Calculated properties

rhombohedral GaPd3Ca2 (R-3m, #166)
functional: SCAN+rVV10
density of states within about 0.2 eV of the Fermi level: 0.384 states/eV per atom